| Compound | Space group | System | Method | Nearest-neighbor Cd-As distance (charge state -1) [Å] | Displacement of Cd from the lattice site in charge state -1 [Å] |
|---|---|---|---|---|---|
| Ga7AlAs8 | F-43m | Cd on Ga's site, an ordered alloy, on the 24g site with 4 As neighbours at a mean 2.46 Å | DD-RSH-CAM | 2.57 | 0.03 |